Calculated properties

r2SCAN+rVV10 shifted to the HSE06 gap run on PbInPuCl6 (P-31c) finished: refractive index at 589 nm (E ⊥ c) = 1.88, refractive index along the c axis at 589 nm = 1.83
r2SCAN shifted to the HSE06 gap run on orthorhombic Cs₂Li₃GaO₄ (Ibam) finished: refractive index along the a axis at 589 nm = 1.79, b-axis refractive index at 589 nm = 1.79, refractive index along the c axis at 589 nm = 1.81